three-step thermal ALD of TiSi₂ on silicon-terminated C54-phase TiSi₂(111) with TiCl₄, Si₂Cl₆ and H₂ pulsed in that order, doses: 10 Pa for 2 s then 100 Pa for 10 s then 100 Pa for 10 s, with 5 s purges by a mean-field microkinetic model on r2SCAN+rVV10//rev-vdW-DF2 (worse than guessing on published processes) (remark: this model missed its lab check; saturation is unsure, as dense layers rebuild the surface; no growth of TiSi2; that may be false, as this functional puts deposition too far uphill) → net Si deposition per ALD cycle at 100 °C 0.00 atoms/nm², net Ti deposition per ALD cycle at 100 °C 0.00 atoms/nm², net Si deposition per ALD cycle at 300 °C -0.0060 atoms/nm², net Ti deposition per ALD cycle at 300 °C 0.00 atoms/nm²
CpTa(CO)4/SiH₃Cl thermal ALD process for TaSi₂ on Si-terminated TaSi₂(10-12), doses: 10 Pa for 2 s then 100 Pa for 10 s, with 5 s purges by a mean-field microkinetic model on rev-vdW-DF2 (worse than guessing on published processes) (remark: this model missed its lab check; the model has no sink for the precursor's carbon, so any that stays limits growth; saturation is unsure, as dense layers rebuild the surface; no growth of TaSi2, with solid SiC favoured; that may be false, as this functional puts deposition too far uphill) → net Si deposition per ALD cycle at 100 °C 0.00 atoms/nm², net Ta deposition per ALD cycle at 100 °C 0.00 atoms/nm², net Si deposition per ALD cycle at 200 °C 0.00 atoms/nm², net Ta deposition per ALD cycle at 200 °C 0.00 atoms/nm², net Si deposition per ALD cycle at 300 °C 0.00 atoms/nm², net Ta deposition per ALD cycle at 300 °C 0.00 atoms/nm²